First-principles data

Calculations on the gas-phase insertion Si(CH3)3(N(CH3)2) + GeH2 → CH3GeH2Si(CH3)2N(CH3)CH3 with PBE0-D3(BJ)//ωB97X-D3(BJ) (remark: the same calculation in ωB97M-V missed its lab check on activation energies) yield an activation enthalpy ΔH‡ at 298 K for the singlet pathway from isolated reactants of 31.0 kJ/mol.